Calculated properties

With r²SCAN+rVV10, we obtain for the band of the umbrella of CH3 bonded to C (2 modes per cell) at the reacting site before the step O-AlMe(OiPr)* + H2O → O-Al(OH)(OiPr)* + CH4 (earlier: AlMe2(OiPr) monomer binds at O-H and loses Me as CH4) on a-InGaZnO₄ (6.9 OH/nm²) (lateral cell size 1.2 nm²) (remark: not checked against measurements; one small patch, and a learned potential made the glass) a per-cell infrared absorption intensity for light polarized normal to the surface of 5.6 km/mol.
With GGA-PBEsol, we obtain for the band of the antisymmetric Si-N stretch of NH bonded to two Si (2 modes per cell) at the reacting site before the step N-H* + MoF6 → N-MoF5* + HF on β-Si₃N₄(0001) surface terminated with 6.0 NH₂ and 6.0 NH per nm² (lateral cell size 1.5 nm²) (remark: not checked against measurements; other bonds also changed, which the equation doesn't show; less sure, as it couples to atoms that were held; rough, from few k-points) an IR intensity per cell summed over both in-plane directions of 940 km/mol.
Calculations on the band of the bend of OH bonded to two Al and Ru (mixed with the bend of OH bonded to two Al; the highest in wavenumber of 3 such; one mode per cell) at the reacting site after the step O-H* + RuCp2 → O-Ru(C5H5)* + CpH on hydroxylated (0001) surface of α-Al₂O₃ at a bridging OH coverage of 15.3 nm⁻² (lateral cell size 1.4 nm²) with rev-vdW-DF2 (remark: not checked against measurements; the product may have lower forms) yield a per-cell infrared absorption intensity for light polarized normal to the surface of 4.6 km/mol.
With GGA-PBEsol, we obtain for the band of the O-H stretch of weakly hydrogen-bonded OH bonded to Si (the higher in wavenumber of 2 such; 4 modes per cell) at the reacting site after the step O-MoOCl3* + H2O → O-MoOCl2(OH)* + HCl (earlier: MoOCl4 binds at O-H and loses Cl as HCl) on alpha-cristobalite SiO₂ (101) surface carrying 4.9 × 10¹⁴ single silanols/cm² (lateral cell size 1.6 nm²) (remark: not checked against measurements; the product may have lower forms) a per-cell infrared absorption intensity for light polarized normal to the surface of 32 km/mol.
With r²SCAN+rVV10, we obtain for the band of the Ge-H stretch of GeH bonded to three Si (one mode per cell) at the reacting site after the step Si-H* + MoO2Cl2 → Si-MoO2Cl* + HCl on Si0.5Ge0.5(100)-(2×1), with one H on each dimer atom (1.2 nm² cell) (remark: not checked against measurements; one random arrangement of the alloy; the product may have lower forms) a per-cell infrared absorption intensity for light polarized normal to the surface of 9.3 km/mol.
Calculations on the band of the scissor of NH2 bonded to N and Rh (one mode per cell) at the reacting site after the step N2H4 → NHNH2* + H* (N2H4 dissociates at a bond to H) on pristine Rh(111) (lateral cell size 1.0 nm²) with rev-vdW-DF2 (remark: not checked against measurements; the product may have lower forms) yield a per-cell infrared absorption intensity for light polarized normal to the surface of 16 km/mol.
Calculations on the band of the antisymmetric C-H stretch of CH3 bonded to C (2 modes per cell) at the reacting site before the step Et* → CH2=CH2* + H* (earlier: Et is adsorbed alone) on pristine Ru(0001) (lateral cell size 1.0 nm²) with rev-vdW-DF2 (remark: not checked against measurements) yield a per-cell infrared absorption intensity for light polarized normal to the surface of 3.7 km/mol.
With GGA-PBEsol, we obtain for the band of the antisymmetric deformation of CH3 bonded to C (4 modes per cell) at the reacting site after the step O-H* + AlEt3 → O-AlEt2* + C2H6 on hydroxylated monoclinic HfO2(-111), with 2.3 terminal OH and 2.3 bridging OH per nm² (1.3 nm² cell) (remark: not checked against measurements; the product may have lower forms) a per-cell infrared absorption intensity for light polarized normal to the surface of 6.2 km/mol.
With GGA-PBEsol, we obtain for the band of the rock of GeH2 bonded to Ge (mixed with the wag of H bonded to Ge and Si; rock of GeH2 bonded to two Ge; one mode per cell) at the reacting site after the step Ge2H6(g) → Ge2H5* + H* (at the two atoms of one dimer (bare Ge and bare Ge)) on bare Si(001) slab with the (2×1) reconstruction (lateral cell size 2.4 nm²) (remark: not checked against measurements; the product may have lower forms) a per-cell infrared absorption intensity for light polarized normal to the surface of 0.4 km/mol.
With GGA-PBEsol, we obtain for the band of the umbrella of CH3 bonded to Pt (the higher in wavenumber of 2 such; one mode per cell) at the reacting site after the step Pt(MeCp)Me3 → C9H15Pt* + H* (Pt(MeCp)Me3 dissociates at a C-H bond of the ring's methyl) on pristine Ir(111) (lateral cell size 1.0 nm²) (remark: not checked against measurements; the product may have lower forms) a per-cell infrared absorption intensity for light polarized normal to the surface of 29 km/mol.
With rev-vdW-DF2, we obtain for the band of the rock of NH2 bonded to Al (6 modes per cell) at the reacting site before the step N-H* + MoO2Cl2 → N-MoO2Cl* + HCl on AlN(10-10), with one NH2 on each top Al and one H on each top N (0.9 nm² cell) (remark: not checked against measurements) a per-cell infrared absorption intensity for light polarized normal to the surface of 85 km/mol.
With r²SCAN+rVV10, we obtain for the band of the symmetric Mo-C stretch of CH bonded to two C and Mo (mixed with the symmetric Mo-C stretch of CH bonded to two C and two Mo; one mode per cell) at the reacting site after the step C5H5* → C5H4* + H* (earlier: Cp is adsorbed alone) on bare Mo(110) (1.1 nm² cell) (remark: not checked against measurements; the product may have lower forms) a per-cell infrared absorption intensity for light polarized normal to the surface of 1.0 km/mol.
With r²SCAN+rVV10, we obtain for the band of the bend of GeH bonded to three Ge (2 modes per cell) at the reacting site after the step PH3(g) → PH2* + H* (at the two atoms of one dimer (bare Ge and bare Ge)) on bare Ge(001) slab with the (2×1) reconstruction (lateral cell size 2.6 nm²) (remark: not checked against measurements; the product may have lower forms) a per-cell infrared absorption intensity for light polarized normal to the surface of 0.5 km/mol.